Simulation summary

* Ta2WMoC4 in P3m1, Nb substituting for Ta (site 1 of 2), 1 in 8: hybrid DFT (HSE06) substitutional energy 0.08 eV
* monoclinic Mo2SeTe3 in No. 10, P_Se, 1 in 4: hybrid DFT (HSE06) (remark: doubtful: it includes the strain energy of another functional's geometry) substitutional energy 1.23 eV
* cubic AgInSn in No. 216, Cd_In, 1 in 8: DFT (r2SCAN) substitutional energy 0.07 eV
* rhombohedral SrAuAg2 in No. 160, Pd_Ag (10-fold site), 1 in 16: r2SCAN-L (remark: doubtful: it includes the strain energy of another functional's geometry) substitutional energy -0.38 eV
* tetragonal RbCl2 in No. 139, F_Cl (6-fold site), 1 in 20: DFT (r2SCAN) substitutional energy -1.16 eV
* rhombohedral AgSn2Sb in No. 166, Ge_Sn, 1 in 14: DFT (r2SCAN) (remark: doubtful) substitutional energy 0.36 eV
* cubic Au7Zn in No. 225, Ag_Zn, 1 in 4: WC (remark: doubtful: it includes the strain energy of another functional's geometry) substitutional energy 0.37 eV
* hexagonal Ca5Ir3O12 in No. 189, Fe_Ir, 1 in 6: DFT-PBEsol (remark: doubtful: the cells may be in different spin or electronic states, so their differences needn't come from the stated change) substitutional energy -1.03 eV
* tetragonal Mg2SnSiN4 in No. 121, In_Si, 1 in 5: hybrid DFT (HSE06) (remark: doubtful: it includes the strain energy of another functional's geometry) substitutional energy 6.02 eV
* rhombohedral Pd3Cu4 in No. 148, Ag_Cu (next to 8 Cu), 1 in 16: DFT (r2SCAN) substitutional energy 0.07 eV
* Cd3Hg2Te5 in Cm, S substituting for Te (next to 4 Cd), 1 in 15: DFT (r2SCAN) substitutional energy -0.31 eV
* trigonal Nb2Mo2S7Se in No. 156, Cl_S (site 1 of 7), 1 in 21: r2SCAN+D3(BJ) substitutional energy -0.82 eV
* orthorhombic La5As4S in No. 69, Al_As (site 1 of 2), 1 in 12: hybrid DFT (HSE06) substitutional energy 3.87 eV
* triclinic Mg3Zn3S2Te4 in No. 1, Bi_Mg (next to 2 S and 2 Te), 1 in 9: hybrid DFT (HSE06) substitutional energy 3.37 eV
* double perovskite NaMgLaWO6 in No. 12, Rb_Na, 1 in 4: DFT-PBEsol substitutional energy 0.16 eV
* tetragonal LaYPd5Ga2 in No. 123, Pb_Ga, 1 in 8: hybrid DFT (HSE06) substitutional energy 1.15 eV
* pyrite-type lead dioxide, In_Pb, 1 in 8: DFT (r2SCAN) substitutional energy -0.32 eV
* hexagonal V4InC2Sb in No. 187, W_V (site 2 of 2), 1 in 16: DFT (LDA) (remark: doubtful: it includes the strain energy of another functional's geometry) substitutional energy 0.79 eV
* orthorhombic Au8Ag3Al2 in No. 65, Sn_Al, 1 in 4: DFT-PBEsol substitutional energy 1.18 eV
* Ca2InGaN2 in P4mm, Y substituting for Ca (site 1 of 2), 1 in 8: GAM substitutional energy -1.13 eV
* HfTa3C3 in R3m, Ti substituting for Ta (site 3 of 3), 1 in 12: BEEF-vdW (remark: doubtful: it includes the strain energy of another functional's geometry) substitutional energy -0.05 eV
* tetragonal TaPd in No. 129, Ga_Ta, 1 in 16: DFT (r2SCAN) substitutional energy -0.21 eV
* Zr2MoB6 in P6/mmm, Ti substituting for Zr, 1 in 12: DFT (LDA) (remark: doubtful: it includes the strain energy of another functional's geometry) substitutional energy 0.00 eV
* monoclinic Zr4TiC5 in No. 12, Na_Zr (site 1 of 2), 1 in 12: DFT (r2SCAN) substitutional energy 7.15 eV